rev-vdW-DF2 predicts that CF$_3$* dissociation to CF$_2$* + F* at the (100) surface of rhodium has a d(C–F) at the transition state for the bond being cleaved of 1.95 Å, a transition-state imaginary-mode wavenumber with immobile slab atoms, sign dropped of 259 1/cm, a Q$_{ads}$^TS (Bader, net) of -0.52 e and a zero-point vibrational energy correction to the forward reaction barrier of -0.04 eV.